First-principles data

Task: estimate the r²SCAN+rVV10 result for polar Pca2₁ ZrO₂ with cation-site fractions of 6.25% Sr and 6.25% W (fully relaxed Zr₂₈Sr₂W₂O₆₄ supercell, one special quasi-random structure) (remark: not checked against measurements).
Answer: calculated bandgap (counting any defect levels) 3.00 eV

Task: estimate the HSE06 result for O-site N with added H close to the a-Al₂O₃/a-InGaZnO₄ interface (z = 6.5 Å into amorphous InGaZnO₄, with z = 0 at interface 1) (remark: one site in one model; includes a wider rearrangement of the stack; the passivant doesn't stay bonded at the defect; not checked against measurements).
Answer: energy required to remove the H atom to a free neutral atom at fixed defect charge +3 3.02 eV and energy required to remove the H atom to a free neutral atom at fixed defect charge +2 2.66 eV

Task: estimate the r²SCAN+rVV10 result for the reaction HF(g) → HF(surface, split or whole) on GaN (0001) slab carrying 0.75 F per top Ga plus 3.8 adsorbed HF per nm² (lateral cell area of 1.05 nm²) (remark: not checked against measurements; a rebuilt layer, which a real surface needn't reach; the polar slab has an unscreened field).
Answer: coverage-averaged reaction energy, 0 → this coverage -1.69 eV and mean energy change of the reaction on going from 1.9 nm⁻² to this coverage -1.66 eV

Q: What does r2SCAN give for an O atom (bonded to 3 In and 1 Ga; 3.65 Å from the defect) at interstitial H (charge +1; as a hydroxyl; nearest metals Zn at 2.2 Å, In at 2.4 Å, In at 2.6 Å, Ga at 2.6 Å and In at 2.9 Å) in amorphous In-Ga-Zn-O (In:Ga:Zn = 3:1:1) (remark: such values missed their lab check; a learned potential made the glass)?
A: The ¹⁷O NMR quadrupolar coupling parameter C_Q is -3.43 MHz and the EFG tensor asymmetry is 0.84.

Task: estimate the transition-state theory on ωB97M-V//r²SCAN+rVV10 result for the reaction SiH3* → SiH2* + H* (decomposition of an adsorbed fragment; the group's H moves to a surface Si atom that is bonded to its site) at the two atoms of one dimer (Si-SiH3 and bare Si) on otherwise H-covered 3C-SiC(001)-2×1 (1.52 nm² slab cell) (remark: r2SCAN+rVV10 missed its lab check on barriers).
Answer: log10[k(1100 °C)/s⁻¹] 8.6, log10[k(1350 °C)/s⁻¹] 9.3 and log10[k(1600 °C)/s⁻¹] 9.8

Task: estimate the rev-vdW-DF2 result for an ordered monolayer of the thiol C18H38S (R-SH → RS* + ½ H2, R = octadecyl) on bare (110)-oriented tungsten surface (4.04 molecules/nm², 2 per cell) (remark: this kind of calculation missed its lab check; such changes were mostly too negative).
Answer: change in work function after coating (Δφ) -2.18 eV

Task: estimate the RPBE//r²SCAN+rVV10 result for the reaction Sn (adatom) + Si (top layer) → Sn (top layer) + Si (adatom) (an adatom's exchange into the top layer) on clean Si(001)-(2×1) surface, εxx = εyy = −1.5% (2.29 nm² slab cell) (remark: not checked against measurements; a bare dimer is flat rather than buckled in some state; a spin crossing wasn't calculated; its electronic state is in doubt).
Answer: forward barrier, highest climb from a minimum to a saddle point 1.23 eV

Q: What does ωB97M-V//r²SCAN+rVV10 give for the ligand transfer F* + Si(CH3)3(NMe2) → NMe2* + SiF(CH3)3, which hands NMe2 to a top Si atom (originally bonded to 3 O and 1 F) on amorphous-phase SiO₂, θ(F) = 4.1 nm⁻² (lateral cell area of 1.45 nm²) (remark: not checked against measurements; one patch of a glass that a learned potential made; the surface is metastable, as it has a lower form)?
A: The reactant adsorption energy before reaction (negative means binding) is -0.58 eV, the ΔE (separated reactants → separated products) is -0.38 eV, the E(adsorbed products) − E(separated reactants) is -0.61 eV and the desorption energy of the gaseous reaction product is 0.23 eV.

Task: estimate the harmonic transition-state theory on RPBE//rev-vdW-DF2 result for the surface reaction TiF₄* → TiF₃* + F* over Al-terminated Al₃Ti(110) with a preadsorbed F density of 15.0 per nm² (simulation cell of 1.4 nm² in the surface plane) (remark: the surface itself rearranges; an adsorbed state may be short-lived; the layer has a lower arrangement that the search missed; the layer rearranges into a higher form than its reference, and a lower one may exist; may include a further rebuilding of the surface; a lower path, on which other bonds change too, may exist; only an estimate, as no saddle converged; may be too fast, as any rise to the separated fragments isn't counted; the reactant is unbound in this method, so this means little).
Answer: decadic logarithm of the forward rate coefficient in s⁻¹ at 200 °C -23.6, decadic logarithm of the forward rate coefficient in s⁻¹ at 300 °C -17.4 and decadic logarithm of the forward rate coefficient in s⁻¹ at 400 °C -13.1

Q: What does LAK on r²SCAN geometries give for an O atom (bonded to 4 In; 3.73 Å from the defect) at interstitial H (charge -1; as H on metal; nearest metals In at 1.9 Å, Zn at 2.0 Å, In at 2.2 Å, In at 3.0 Å and In at 3.4 Å) in In-Zn-O in the amorphous phase (In:Zn at. ratio 1:1) (remark: such values missed their lab check; a learned potential made the glass; usually not the lowest form at this charge; includes a lasting rearrangement of the glass)?
A: The ¹⁷O NMR quadrupolar coupling parameter C_Q is 2.61 MHz.

Q: What does LAK give for a V_O defect in the Mo(110)–m-HfO₂(010)–Mo(110) sandwich (in monoclinic HfO₂, 9.2 Å from the outermost electrode layer at interface 1, site with 4 Hf nearest neighbours, areal density 9.4×10¹³ cm⁻²) (remark: one site in one model; not checked against measurements)?
A: The ΔEf at the gate-electrode Fermi level, O₂ molecules as reference is 6.68 eV, the E_scav(O), this site → interstitial in the electrode interior (negative = exothermic) is 6.07 eV and the reaction energy for moving this site's oxygen atom to the nearer interface (negative = exothermic) is 2.04 eV.

Task: estimate the rev-vdW-DF2 with HSE06 band edges result for Pt on As's site in monoclinic As2Se3 (P21/c) (on the 4e site with 3 Se neighbours at a mean 2.42 Å, with the pure elements as reservoirs) (remark: not checked against measurements).
Answer: formation energy with the Fermi level at midgap 1.01 eV and favored charge state for the Fermi level at the gap center 0.00 e

Q: What does harmonic transition-state theory on r²SCAN+rVV10//rev-vdW-DF2 give for the surface reaction Si₂H₆* → SiH₃SiH₂* + H* over CoSi(100) (Co/Si termination) at a Me-amd coverage of 3.2 per nm² (1.56 nm² cell, Me-amd: N,N'-dimethylacetamidinate) (remark: the same calculation in rev-vdW-DF2 missed its lab check on clean surfaces' barriers; the layer has a lower arrangement that the search missed; the slab's lower magnetic state isn't used)?
A: The log10(sr) at 300 °C, with sr the reactive sticking coefficient without blocking by the layer is 0.0.

Task: estimate the RPBE result for Cl transport along the coincidence interface of Cu(111) with α-Al₂O₃(0001), Al-terminated (13:4 coincidence cell, rotation angle 13.9°, Al₂O₃ strained by -4.2% and -4.2%) (remark: the same calculation in r2SCAN missed its lab check; an idealized interface; metastable, as the host can rebuild around the defect; the cell's two interfaces act on each other across the thin layer).
Answer: Em^[-101] (Cl interstitial/interstitialcy) 0.46 eV and Em^[1-21] (Cl interstitial/interstitialcy) 0.46 eV

Task: estimate the PBEsol result for the band of the O-H stretch of hydrogen-bonded OH bonded to two Hf (the 3rd highest in wavenumber of 3 such; one mode per cell) at the reacting site after the step O-H* + TaCl5 → O-TaCl4* + HCl on hydroxylated m-HfO₂(-111) (2.3 terminal OH and 2.3 μ-OH per nm²) (lateral cell size 1.3 nm²) (remark: not checked against measurements; the product may have lower forms).
Answer: per-cell infrared absorption intensity for light polarized normal to the surface 30 km/mol

Q: What does DD-PBE0 on HSE06 geometries give for the complex formed by a F substitutional on O and a F substitutional on O (FO–FO) in rutile titanium dioxide (P4₂/mnm) (charge 0, spin 1, about C2 symmetry, nucleus: Ti with 6 O at 1.91 to 2.00 Å, 3.56 Å from the atom with the most spin, mean of 2 alike)?
A: The local spin population from Voronoi analysis is 0.022 electrons.

Task: estimate the r2SCAN result for La on W's site in amorphous W39Si23N38 (mean over sites) (remark: not checked against measurements; a learned potential made the glass).
Answer: energy of substitution with La and W chemical potentials taken from the bulk elements -0.17 eV

Task: estimate the r2SCAN result for O at an interstitial site (Oᵢ) in niobium nitride (NbN) (P-6m2) (lowest-energy site, O coordinated by 3 Nb and 6 N).
Answer: d_min(O-Nb) 1.88 Å, d_min(O-N) 2.38 Å and shortest distance from O to any Nb site of the undistorted host lattice 1.72 Å

Q: What does PBEsol give for antipolar orthorhombic (Pbca) Hf0.5Zr0.5O2 with Se on 6.25% of the anion sites (stress-free, one quasi-random Hf16Zr16O60Se4 cell) (remark: not checked against measurements; the antipolar phase is strongly distorted)?
A: The min(apc, bpc, cpc) is 5.108 Å, the median of the three pseudocubic lattice parameters is 5.123 Å and the largest pseudocubic lattice parameter is 5.304 Å.

Q: What does HSE06 give for oxygen vacancy in amorphous indium–gallium–magnesium oxide (In:Ga:Mg atomic ratio 1:1:1) (mean over 6 sites with 1 In + 1 Ga + 1 Mg around the O site, Fermi level at the conduction band minimum, against ½O2) (remark: a learned potential made the glass; not checked against measurements)?
A: The formation energy in charge state +2 is 4.50 eV.

Q: What does HSE06 on r²SCAN geometries give for an O atom (bonded to 1 In, 1 Ga and 1 Zn; 3.90 Å from the defect) at an O vacancy holding one H (charge +1; as H on metal; the missing O was bonded to 2 Ga and 2 Zn; nearest metals Zn at 1.7 Å, Ga at 1.9 Å, Ga at 2.3 Å, Zn at 2.4 Å and Ga at 3.4 Å) in amorphous In-Ga-Zn-O (In:Ga:Zn = 1:3:2) (remark: such values missed their lab check; a learned potential made the glass)?
A: The ¹⁷O NMR quadrupolar coupling parameter C_Q is 6.93 MHz.

Q: What does LAK on r²SCAN geometries give for an In atom (bonded to 6 O; 3.78 Å from the defect) at an O vacancy holding one H (charge -1; as H on metal; the missing O was bonded to 1 In and 2 Ga; nearest metals Ga at 1.7 Å, Ga at 1.9 Å, In at 1.9 Å, In at 3.2 Å and In at 3.3 Å) in amorphous In-Ga oxide (In:Ga = 2:1) (remark: such values missed their lab check, which had only other elements; a learned potential made the glass; it may ionize in a larger cell; metals trap two of the electrons, and in HSE06 such forms are almost never as stable as charge +1)?
A: The quadrupole coupling constant C_Q of ¹¹⁵In is -221 MHz.

Q: What does B3LYP-D4/C-PCM give for the TS2 structure for aqueous-phase Ge–Si scission of Ge(SiH₃)(OH)₂-SiH₃ (a molecular model of SiGe) by the OH⁻ anion (2 further explicit waters, etchant at 1 mol/L, associative path; at this point: Ge-Si breaks)?
A: The Ge–Si(leaving group) distance is 3.462 Å and the magnitude of the imaginary wavenumber is 30 cm-1.

Q: What does r²SCAN+rVV10//rev-vdW-DF2 give for IrCl(CO)3 adsorbed on Al/Ir-terminated IrAl(110) precovered with 5.9 Cl per nm² (1.02 nm² cell) (remark: the same calculation in rev-vdW-DF2 missed its lab check on clean surfaces; the layer rearranges into a higher form than its reference, and a lower one may exist; an adsorbed state may be short-lived)?
A: The E_ads (negative if bound) is -2.37 eV.

Task: estimate the r²SCAN+rVV10 result for the reaction OH* + N2H4 → NHNH2* + H2O (surface group's replacement) on (010)-oriented β-Ga₂O₃ with a hydroxylated surface, 5.8 terminal and 5.8 bridge-bonded OH per nm² (1.37 nm² slab cell).
Answer: length of the newly formed Ga-N bond in the product 1.89 Å

Q: What does B3LYP-D4/C-PCM give for the intermediate of H₂PO₄⁻-mediated Si-O bond cleavage in Si(CH₃)(OH)₂-OSi(OH)₃, a cluster model of low-k organosilicate glass, in aqueous solution (3 further explicit waters, etchant at 1 mol/L, associative path; at this point: adduct)?
A: The Si–O(leaving group) distance is 1.685 Å.

Q: What does r2SCAN give for C on P's site next to a vacancy of P in zinc-blende InP (F-43m) (charge +2, Cs symmetry, local vibrational mode: the 2nd highest of 3)?
A: The ¹²C→¹³C isotope shift of the harmonic frequency for the defect's C atom is -20.1 cm-1.

Q: What does r2SCAN give for an O atom (bonded to 1 In and 2 Ga; 2.99 Å from the defect) at an O vacancy holding one H (charge -1; as H on metal; the missing O was bonded to 1 In and 2 Ga; nearest metals Ga at 1.5 Å, In at 1.6 Å, Ga at 2.3 Å, Ga at 3.3 Å and In at 3.4 Å) in amorphous In-Ga oxide (In:Ga = 1:2) (remark: such values missed their lab check; a learned potential made the glass; metals trap two of the electrons, and in HSE06 such forms are almost never as stable as charge +1)?
A: The ¹⁷O NMR quadrupolar coupling parameter C_Q is -4.45 MHz and the EFG tensor asymmetry is 0.65.

Task: estimate the r²SCAN+rVV10 result for initially bare TiN(100), after adsorbing 8.4 S per nm² (0.71 nm² cell) (remark: a rebuilt layer, which a real surface needn't reach; from a provisional projection; the slab may be too thin).
Answer: average Ti-N back-bond ICOHP before surface modification (bonds that stay intact, surface Ti that receives 1 added S) -3.52 eV and average Ti-N back-bond ICOHP after surface modification (unbroken bonds, surface Ti with 1 added S) -3.38 eV

Task: estimate the RPBE//rev-vdW-DF2 result for MoOF₄* + Al* → MoOF₃* + AlF* on Mo(110) predosed to 14.3 Al per nm² (simulation cell of 1.12 nm² in the surface plane) (remark: the saddle has no imaginary mode on a rigid slab).
Answer: difference in gas-referenced transition-state energy between the covered and clean surfaces (covered − clean) 0.84 eV

Task: estimate the HISS result for oxygen interstitial close to the amorphous HfO₂/amorphous In₃GaZn₂O₈ interface (d = 0.5 Å from interface 2 (a-In₃GaZn₂O₈ side), Hf_1O_1Zn_2 neighbour shell at q = 0, Hf_2Zn_1 at q = -2) (remark: one site in one model; a metastable level in HSE06; includes a wider rearrangement of the stack; the defect moves or rebonds away from this site; the same calculation in HSE06 missed its lab check).
Answer: E(-1/-2) − EV, with EV of amorphous In₃GaZn₂O₈ 1.49 eV

Task: estimate the HSE06 result for interstitial H near the interfaces of the Hf₀.₅Zr₀.₅O₂/SiO₂ stack on Si(001) (d = 0.7 Å into a-SiO₂ from the first SiO₂/Hf₀.₅Zr₀.₅O₂ interface (interface 2), 1×O in the +1 state, 1×Si in the -1 state) (remark: one site in one model; shallow levels aren't counted; includes a wider rearrangement of the stack; its depth differs with its charge).
Answer: thermodynamically stable charge state with the Fermi level at the Si valence band maximum 1 e and stable charge state with the Fermi level at the conduction band minimum of Si -1 e